DFT results

Q: What does DFT-r2SCAN give for Cs2PtH6 (Fm-3m)?
A: The calculated bandgap energy is 4.25 eV.

Task: estimate the DFT-HSE06 result for TlBa4Bi3O12 (C2/m).
Answer: calculated bandgap energy 0.00 eV